Relaxed structures from a DFT study of interstitial Ag at the Cd core of the Frank partial of interstitial type in CdTe (F-43m)

They can include metastable forms and reference structures, such as a clean host or a free molecule. Learned potentials proposed many of the starting structures, and made any amorphous part.

The defect in the dipole's cell (AgCd312Te312, charge +1), relaxed in r2SCAN:
625
Lattice="24.1519 -24.6526 0.0031 23.9229 24.6526 -0.1369 0 0 18.5481" pbc="T T T"
Te 31.002 -0.509 -0.05
Cd 33.709 0.525 -0.072
Cd 41.697 2.242 -0.069
Te 25.313 3.315 -0.057
Te 33.574 3.423 -0.101
Cd 28.031 4.239 -0.062
Te 41.4 5.042 -0.121
Cd 35.922 5.149 -0.091
Te 19.862 7.139 -0.061
Te 28.042 7.093 -0.084
Cd 22.585 8.014 -0.073
Cd 30.71 8.12 -0.098
Cd 38.499 9.313 -0.12
Te 22.671 10.866 -0.089
Te 30.76 10.988 -0.109
Te 14.631 11.64 -0.054
Cd 25.364 11.793 -0.098
Cd 17.409 12.185 -0.072
Cd 33.292 12.328 -0.117
Te 25.413 14.635 -0.113
Te 17.384 15.016 -0.092
Cd 28.074 15.627 -0.118
Te 28.072 18.464 -0.13
Cd 27.924 -18.438 -0.02
Te 20.006 -15.712 -0.011
Te 27.924 -15.62 -0.02
Cd 30.614 -14.769 -0.018
Cd 22.64 -14.657 -0.019
Te 14.688 -12.51 0.021
Te 30.625 -11.951 -0.026
Te 22.638 -11.825 -0.02
Cd 33.394 -11.357 -0.029
Cd 17.259 -11.248 0.001
Cd 25.307 -10.842 -0.026
Te 9.505 -9.487 0.012
Te 33.355 -8.503 -0.038
Te 17.362 -8.406 -0.001
Cd 12.05 -8.163 0.033
Te 25.35 -8.001 -0.031
Cd 36.137 -7.981 -0.041
Cd 19.94 -7.16 -0.019
Cd 28.053 -7.092 -0.035
Cd 6.763 -5.112 0.023
Te 36.093 -5.105 -0.032
Te 19.971 -4.299 -0.02
Te 28.136 -4.237 -0.042
Cd 30.881 -3.409 -0.046
Cd 22.646 -3.303 -0.031
Te 6.709 -2.292 0.007
Cd 4.047 -1.401 -0.006
Te 22.633 -0.445 -0.039
Cd 17.053 0.312 -0.027
Cd 25.355 0.461 -0.039
Te 17.016 3.326 0.021
Cd 19.742 4.256 -0.035
Te 11.853 8.552 0.026
Cd 14.692 8.77 -0.032
Te 12.222 -5.337 0.059
Cd 11.821 5.795 0.301
Cd 37.77 1.856 0.936
Te 8.069 1.55 2.017
Te 43.093 -2.354 2.139
Cd 40.458 -1.439 2.056
Cd 13.662 -1.039 2.098
Te 40.227 -5.798 2.192
Cd 42.984 -5.165 2.193
Te 16.008 -4.68 2.242
Cd 8.051 -1.247 2.238
Te 40.297 1.36 2.195
Cd 5.366 2.385 2.193
Cd 45.536 2.399 2.174
Te 29.457 3.302 2.246
Te 12.86 4.106 2.24
Cd 32.138 4.31 2.239
Te 37.386 4.388 2.192
Cd 39.899 5.731 2.157
Te 23.959 7.081 2.246
Te 32.103 7.202 2.219
Cd 26.662 8.02 2.235
Cd 34.553 8.703 2.21
Te 26.726 10.869 2.22
Te 18.638 11.077 2.248
Te 34.686 11.541 2.207
Cd 21.369 11.862 2.233
Cd 29.39 11.895 2.212
Te 21.406 14.699 2.217
Te 29.452 14.747 2.2
Cd 24.097 15.598 2.208
Cd 16.081 16.035 2.221
Cd 32.041 15.953 2.202
Te 24.103 18.43 2.192
Cd 26.756 19.409 2.191
Cd 24.129 23.217 2.176
Te 24.23 -23.265 2.295
Te 21.393 -19.443 2.315
Cd 24.02 -18.42 2.306
Te 16.005 -16.101 2.316
Te 31.92 -15.757 2.288
Te 23.965 -15.595 2.302
Cd 18.6 -14.916 2.311
Cd 26.623 -14.627 2.292
Te 34.684 -12.359 2.312
Te 18.654 -12.082 2.311
Te 26.639 -11.797 2.292
Cd 13.289 -11.747 2.345
Cd 21.265 -10.929 2.298
Cd 29.34 -10.919 2.288
Te 37.428 -9.064 2.273
Te 21.315 -8.081 2.295
Te 29.38 -8.08 2.282
Cd 15.944 -7.536 2.286
Cd 32.132 -7.343 2.272
Cd 23.984 -7.078 2.288
Te 8.221 -5.87 2.318
Te 32.187 -4.463 2.272
Te 24.042 -4.226 2.278
Cd 34.973 -3.803 2.275
Cd 18.563 -3.395 2.299
Cd 26.747 -3.308 2.273
Te 2.842 -2.408 2.331
Te 35.083 -0.816 2.25
Te 18.511 -0.51 2.295
Te 26.8 -0.452 2.262
Cd 29.538 0.434 2.252
Cd 21.214 0.473 2.274
Te 21.166 3.335 2.28
Cd 23.902 4.228 2.264
Cd 15.646 4.589 2.264
Te 5.045 5.199 2.28
Cd 7.692 6.087 2.284
Te 15.836 7.508 2.275
Cd 18.588 8.219 2.259
Cd 13.34 12.724 2.268
Te 13.427 -8.911 2.37
Cd 10.795 -4.605 2.373
Cd 10.534 9.469 2.377
Te 10.867 -1.767 2.466
Cd 37.085 0.023 4.208
Te 39.06 -2.051 4.432
Cd 11.779 5.469 4.448
Cd 38.918 -4.848 4.523
Cd 44.368 -1.423 4.464
Te 4.003 1.435 4.5
Te 44.262 1.388 4.464
Cd 41.617 2.301 4.521
Cd 8.971 2.356 4.543
Cd 35.889 5.016 4.535
Te 41.368 5.088 4.482
Te 35.985 7.874 4.492
Cd 30.715 8.115 4.542
Cd 38.499 9.271 4.493
Te 30.761 10.984 4.531
Cd 25.368 11.799 4.538
Cd 33.295 12.322 4.535
Te 25.423 14.642 4.526
Te 17.362 15.001 4.544
Cd 28.085 15.64 4.518
Cd 20.11 15.696 4.534
Te 20.121 18.518 4.513
Te 28.102 18.48 4.502
Cd 22.804 19.411 4.508
Te 22.845 22.242 4.484
Cd 25.508 -22.247 4.58
Te 25.298 -19.421 4.617
Cd 20.07 -18.523 4.63
Cd 27.936 -18.446 4.603
Te 20.003 -15.713 4.631
Te 27.919 -15.625 4.604
Cd 30.605 -14.767 4.586
Cd 22.636 -14.654 4.62
Te 14.701 -12.545 4.644
Te 30.625 -11.948 4.602
Te 22.632 -11.823 4.62
Cd 33.386 -11.316 4.624
Cd 17.252 -11.235 4.616
Cd 25.303 -10.848 4.612
Te 33.354 -8.471 4.599
Te 17.343 -8.389 4.601
Te 25.344 -8.007 4.607
Cd 36.136 -7.956 4.585
Cd 19.934 -7.176 4.611
Cd 28.047 -7.106 4.601
Cd 6.793 -5.079 4.614
Te 36.09 -5.073 4.595
Te 19.979 -4.315 4.596
Te 28.113 -4.254 4.594
Cd 14.689 -3.936 4.634
Cd 30.855 -3.436 4.588
Cd 22.651 -3.305 4.592
Te 6.826 -2.249 4.582
Cd 4.141 -1.384 4.627
Te 30.917 -0.543 4.584
Te 22.647 -0.448 4.579
Cd 17.102 0.408 4.619
Cd 33.635 0.391 4.556
Cd 25.371 0.458 4.575
Te 25.321 3.312 4.577
Te 33.553 3.33 4.557
Te 16.97 3.364 4.581
Cd 28.04 4.232 4.562
Cd 19.724 4.255 4.589
Te 8.972 5.161 4.607
Te 19.861 7.138 4.58
Te 28.047 7.088 4.55
Cd 22.585 8.013 4.566
Te 11.838 8.314 4.63
Cd 14.644 8.737 4.579
Te 22.676 10.866 4.552
Te 14.596 11.603 4.591
Cd 17.374 12.165 4.561
Te 9.504 -9.492 4.665
Cd 12.026 -8.12 4.688
Te 14.583 -1.078 4.684
Te 12.136 -5.287 4.759
Te 11.714 1.758 4.944
Cd 11.547 -1.101 5.092
Cd 37.706 1.954 5.944
Cd 40.514 -1.375 6.735
Te 40.23 -5.807 6.847
Cd 42.985 -5.16 6.836
Te 43.12 -2.351 6.803
Te 7.679 1.39 6.81
Cd 45.513 2.366 6.786
Cd 39.984 5.795 6.815
Cd 34.583 8.637 6.82
Te 34.7 11.485 6.836
Cd 29.384 11.893 6.845
Te 29.445 14.744 6.838
Cd 24.096 15.603 6.841
Cd 32.022 15.969 6.836
Te 24.109 18.437 6.825
Cd 26.767 19.419 6.816
Cd 24.12 23.238 6.794
Te 24.244 -23.241 6.908
Te 21.379 -19.467 6.944
Te 29.207 -19.402 6.932
Cd 24.004 -18.437 6.928
Te 31.906 -15.71 6.918
Te 23.959 -15.611 6.935
Cd 18.61 -14.878 6.943
Cd 26.622 -14.654 6.928
Te 34.688 -12.395 6.921
Te 18.643 -12.05 6.943
Te 26.624 -11.823 6.929
Cd 29.324 -10.96 6.924
Cd 21.263 -10.921 6.938
Te 37.417 -9.048 6.908
Te 21.306 -8.075 6.934
Te 29.347 -8.122 6.92
Cd 15.972 -7.607 6.948
Cd 32.093 -7.391 6.922
Cd 23.978 -7.077 6.923
Te 16.091 -4.756 6.933
Te 32.11 -4.525 6.915
Te 24.023 -4.227 6.917
Cd 34.897 -3.915 6.94
Cd 18.606 -3.384 6.914
Cd 26.731 -3.316 6.91
Te 2.841 -2.394 6.924
Te 18.549 -0.506 6.913
Te 26.764 -0.461 6.903
Cd 29.496 0.428 6.893
Cd 21.238 0.476 6.894
Te 40.39 1.417 6.871
Cd 5.078 2.442 6.891
Te 21.157 3.338 6.905
Te 29.439 3.293 6.885
Cd 23.894 4.227 6.889
Cd 32.126 4.276 6.878
Te 37.402 4.569 6.907
Cd 7.716 6.151 6.914
Te 23.961 7.078 6.881
Te 32.109 7.173 6.855
Te 15.814 7.492 6.911
Cd 26.662 8.016 6.866
Cd 18.584 8.219 6.897
Cd 10.539 9.412 6.918
Te 26.723 10.865 6.856
Te 18.631 11.077 6.882
Cd 21.363 11.864 6.868
Cd 13.332 12.739 6.908
Te 21.403 14.704 6.855
Cd 16.075 16.024 6.864
Te 16.009 -16.05 6.963
Cd 13.293 -11.782 6.958
Te 13.44 -8.948 6.978
Te 8.162 -5.856 6.963
Cd 8.075 -1.423 6.967
Te 34.779 -0.973 6.953
Cd 15.908 4.54 6.972
Cd 10.693 -4.53 7.093
Te 12.98 4.722 7.104
Te 10.751 -1.761 7.609
Te 12.018 2.14 7.651
Cd 37.014 -0.134 8.488
Te 14.539 -0.915 8.823
Cd 9.219 2.519 8.814
Cd 38.878 -4.85 9.149
Te 39.032 -2.043 9.053
Cd 44.371 -1.43 9.147
Te 44.283 1.386 9.133
Cd 38.497 9.286 9.146
Cd 33.295 12.318 9.139
Te 28.071 18.466 9.144
Cd 22.814 19.422 9.141
Te 22.855 22.253 9.123
Cd 25.453 -22.232 9.25
Te 25.287 -19.409 9.25
Te 30.626 -11.95 9.247
Cd 33.396 -11.355 9.245
Cd 25.301 -10.855 9.247
Te 33.353 -8.5 9.234
Te 25.333 -8.015 9.243
Cd 36.127 -7.956 9.234
Cd 28.036 -7.12 9.239
Te 28.089 -4.269 9.232
Cd 14.666 -3.759 9.162
Cd 30.825 -3.447 9.234
Cd 22.636 -3.31 9.237
Te 22.616 -0.453 9.226
Cd 17.058 0.308 9.243
Cd 25.333 0.457 9.213
Te 3.931 1.422 9.236
Cd 41.658 2.319 9.208
Te 25.303 3.31 9.21
Te 33.516 3.272 9.205
Cd 28.02 4.231 9.198
Cd 19.743 4.253 9.236
Cd 35.732 5.057 9.175
Te 41.39 5.103 9.154
Te 9.054 5.259 9.224
Te 19.862 7.137 9.213
Te 28.041 7.087 9.184
Te 35.967 7.885 9.175
Cd 22.585 8.011 9.198
Cd 30.71 8.112 9.162
Cd 14.694 8.771 9.241
Te 22.67 10.863 9.186
Te 30.761 10.981 9.16
Te 14.634 11.641 9.217
Cd 25.362 11.793 9.173
Cd 17.41 12.195 9.205
Te 25.411 14.635 9.161
Te 17.379 15.028 9.188
Cd 28.071 15.629 9.154
Cd 20.125 15.723 9.174
Te 20.124 18.545 9.163
Cd 20.099 -18.51 9.267
Cd 27.925 -18.437 9.25
Te 20.002 -15.704 9.263
Te 27.924 -15.619 9.252
Cd 30.615 -14.768 9.255
Cd 22.64 -14.658 9.254
Te 14.678 -12.531 9.294
Te 22.631 -11.828 9.254
Cd 17.247 -11.258 9.272
Te 9.508 -9.498 9.278
Te 17.355 -8.414 9.272
Cd 12.054 -8.171 9.302
Cd 19.932 -7.166 9.253
Te 12.225 -5.345 9.33
Cd 6.761 -5.108 9.295
Te 36.061 -5.071 9.274
Te 19.962 -4.306 9.252
Te 6.703 -2.289 9.282
Cd 4.042 -1.398 9.272
Te 30.823 -0.557 9.252
Cd 33.555 0.246 9.315
Te 17.017 3.323 9.294
Te 11.855 8.555 9.299
Cd 11.822 5.798 9.574
Cd 37.699 2.139 9.732
Te 8.074 1.551 11.288
Te 43 -2.304 11.443
Cd 40.368 -1.315 11.422
Cd 13.668 -1.038 11.37
Cd 45.543 2.398 11.432
Te 37.429 -9.065 11.534
Cd 32.128 -7.353 11.549
Te 40.206 -5.779 11.485
Cd 42.958 -5.123 11.47
Te 16.006 -4.684 11.517
Te 32.163 -4.477 11.543
Cd 8.057 -1.247 11.507
Te 26.712 -0.472 11.544
Cd 29.417 0.434 11.545
Cd 21.213 0.469 11.549
Te 40.168 1.475 11.489
Cd 5.371 2.388 11.46
Te 29.418 3.298 11.523
Te 12.861 4.108 11.513
Cd 23.898 4.223 11.536
Cd 32.104 4.291 11.5
Te 37.389 4.447 11.525
Cd 15.648 4.588 11.537
Cd 39.963 5.786 11.471
Te 23.958 7.075 11.518
Te 32.087 7.187 11.489
Te 15.838 7.507 11.548
Cd 26.659 8.016 11.502
Cd 18.59 8.22 11.533
Cd 34.525 8.702 11.463
Te 26.725 10.865 11.49
Te 18.639 11.08 11.522
Te 34.681 11.535 11.47
Cd 21.369 11.865 11.507
Cd 29.387 11.895 11.476
Cd 13.341 12.722 11.537
Te 21.405 14.704 11.49
Te 29.453 14.747 11.468
Cd 24.097 15.6 11.48
Cd 16.079 16.049 11.505
Cd 32.041 15.955 11.462
Te 24.102 18.434 11.462
Cd 26.756 19.41 11.464
Cd 24.113 23.215 11.455
Te 24.233 -23.265 11.561
Te 21.403 -19.444 11.583
Cd 24.03 -18.419 11.576
Te 15.996 -16.064 11.607
Te 31.921 -15.756 11.562
Te 23.966 -15.596 11.574
Cd 18.608 -14.905 11.587
Cd 26.625 -14.631 11.566
Te 34.684 -12.358 11.586
Te 18.646 -12.074 11.587
Cd 13.288 -11.753 11.619
Te 26.636 -11.802 11.566
Cd 21.261 -10.931 11.572
Cd 29.338 -10.927 11.562
Te 13.426 -8.918 11.642
Te 21.303 -8.085 11.569
Te 29.374 -8.09 11.556
Cd 15.943 -7.54 11.56
Cd 23.972 -7.089 11.562
Te 8.224 -5.868 11.585
Cd 10.8 -4.605 11.642
Te 24.016 -4.239 11.554
Cd 34.919 -3.69 11.564
Cd 18.561 -3.399 11.574
Cd 26.72 -3.328 11.55
Te 2.828 -2.406 11.606
Te 35.095 -0.775 11.582
Te 18.509 -0.513 11.569
Te 21.163 3.331 11.553
Te 5.046 5.201 11.551
Cd 7.693 6.089 11.557
Te 10.872 -1.767 11.735
Cd 10.535 9.47 11.651
Cd 37.792 2.162 13.367
Cd 33.489 0.312 13.707
Te 44.307 1.379 13.742
Cd 41.692 2.316 13.731
Cd 11.779 5.469 13.722
Cd 25.521 -22.243 13.84
Cd 36.134 -7.979 13.847
Te 36.074 -5.097 13.815
Cd 38.891 -4.849 13.829
Te 39.027 -2.04 13.797
Cd 44.338 -1.438 13.759
Te 4.013 1.435 13.767
Cd 8.969 2.356 13.817
Te 33.51 3.305 13.819
Cd 28.021 4.236 13.844
Cd 35.728 5.109 13.844
Te 41.403 5.098 13.777
Te 28.036 7.091 13.824
Te 35.952 7.927 13.773
Cd 22.587 8.01 13.839
Cd 30.7 8.124 13.805
Cd 38.502 9.282 13.802
Te 22.678 10.863 13.822
Te 30.756 10.991 13.798
Cd 25.371 11.796 13.81
Cd 17.374 12.169 13.834
Cd 33.284 12.337 13.789
Te 25.427 14.64 13.794
Te 17.362 15.006 13.821
Cd 28.089 15.638 13.788
Cd 20.107 15.708 13.803
Te 20.115 18.532 13.772
Te 28.107 18.478 13.771
Cd 22.804 19.409 13.78
Te 22.823 22.241 13.762
Te 25.302 -19.419 13.89
Cd 20.108 -18.508 13.904
Cd 27.94 -18.446 13.877
Te 20.009 -15.703 13.906
Te 27.92 -15.626 13.879
Cd 30.606 -14.771 13.861
Cd 22.644 -14.65 13.894
Te 14.693 -12.536 13.928
Te 30.622 -11.952 13.878
Te 22.631 -11.821 13.893
Cd 33.384 -11.324 13.901
Cd 17.249 -11.233 13.898
Cd 25.303 -10.852 13.885
Te 9.5 -9.479 13.93
Te 33.35 -8.48 13.875
Te 17.338 -8.388 13.879
Te 25.335 -8.013 13.881
Cd 19.93 -7.178 13.89
Cd 28.039 -7.118 13.874
Cd 6.798 -5.082 13.883
Te 19.973 -4.317 13.875
Te 28.09 -4.267 13.87
Cd 14.69 -3.934 13.908
Cd 30.831 -3.461 13.854
Cd 22.645 -3.309 13.874
Te 6.832 -2.251 13.851
Cd 4.149 -1.384 13.891
Te 30.803 -0.563 13.857
Te 22.629 -0.453 13.865
Cd 17.105 0.408 13.895
Cd 25.347 0.458 13.879
Te 25.307 3.311 13.858
Te 16.971 3.364 13.856
Cd 19.725 4.253 13.864
Te 8.971 5.161 13.881
Te 19.862 7.137 13.852
Te 11.838 8.314 13.903
Cd 14.645 8.735 13.852
Te 14.597 11.602 13.861
Cd 12.026 -8.116 13.958
Te 12.137 -5.283 14.031
Te 14.585 -1.076 13.958
Te 11.712 1.758 14.217
Cd 36.885 -0.251 14.255
Cd 11.548 -1.101 14.362
Te 40.233 -5.804 16.131
Cd 42.99 -5.166 16.107
Te 43.088 -2.355 16.1
Te 34.804 -1.036 16.086
Te 7.677 1.389 16.083
Te 40.479 1.397 16.089
Cd 45.557 2.382 16.059
Cd 32.107 4.31 16.134
Te 37.401 4.58 16.077
Cd 39.997 5.78 16.116
Te 32.093 7.202 16.121
Cd 26.661 8.02 16.145
Cd 34.542 8.7 16.1
Te 26.724 10.868 16.131
Te 34.682 11.537 16.104
Cd 21.365 11.861 16.137
Cd 29.387 11.894 16.12
Te 21.407 14.701 16.116
Te 29.446 14.745 16.112
Cd 24.101 15.596 16.11
Cd 16.074 16.027 16.144
Cd 32.025 15.969 16.11
Te 24.117 18.431 16.09
Cd 26.774 19.414 16.086
Cd 24.138 23.236 16.051
Te 24.278 -23.243 16.174
Te 21.392 -19.458 16.223
Te 29.205 -19.404 16.208
Cd 24.017 -18.432 16.206
Te 31.905 -15.713 16.194
Te 23.964 -15.607 16.21
Cd 18.612 -14.88 16.223
Cd 26.626 -14.651 16.204
Te 34.688 -12.399 16.198
Te 18.647 -12.05 16.218
Cd 13.289 -11.763 16.242
Te 26.624 -11.82 16.204
Cd 29.324 -10.959 16.2
Cd 21.266 -10.92 16.215
Te 37.418 -9.058 16.174
Te 21.31 -8.073 16.21
Te 29.345 -8.121 16.195
Cd 15.972 -7.6 16.227
Cd 32.091 -7.398 16.199
Cd 23.982 -7.074 16.201
Te 8.163 -5.855 16.237
Te 16.09 -4.75 16.21
Te 32.115 -4.53 16.179
Te 24.03 -4.223 16.197
Cd 34.915 -3.995 16.172
Cd 18.606 -3.382 16.194
Cd 26.738 -3.31 16.196
Te 2.857 -2.398 16.188
Cd 8.076 -1.424 16.238
Cd 40.463 -1.411 16.157
Te 18.548 -0.504 16.193
Te 26.774 -0.454 16.195
Cd 29.506 0.441 16.222
Cd 21.236 0.478 16.183
Cd 5.075 2.439 16.166
Te 21.157 3.339 16.184
Te 29.433 3.304 16.164
Cd 23.892 4.229 16.175
Cd 15.907 4.54 16.246
Cd 7.714 6.148 16.189
Te 23.961 7.08 16.158
Te 15.813 7.492 16.185
Cd 18.584 8.217 16.169
Cd 10.538 9.409 16.193
Te 18.632 11.074 16.152
Cd 13.334 12.73 16.18
Te 16.017 -16.062 16.251
Te 13.437 -8.932 16.254
Cd 10.693 -4.528 16.366
Te 12.979 4.721 16.378
Cd 37.701 1.803 16.569
Te 10.753 -1.759 16.879
Te 12.015 2.138 16.924
Te 14.536 -0.91 18.101
Ag 36.598 -0.191 18.148
Cd 9.215 2.516 18.089
Cd 38.922 -4.765 18.428
Cd 14.663 -3.754 18.439
Te 38.852 -1.975 18.372
Cd 44.427 -1.432 18.394
Te 44.347 1.379 18.392
Te 35.961 7.977 18.423
Cd 20.132 15.705 18.44
Te 20.14 18.524 18.421
Cd 22.826 19.409 18.41
Te 22.9 22.238 18.383
Cd 25.454 -22.234 18.533
Te 25.286 -19.411 18.531
Cd 20.081 -18.521 18.543
Te 3.933 1.419 18.513
Te 9.052 5.256 18.499
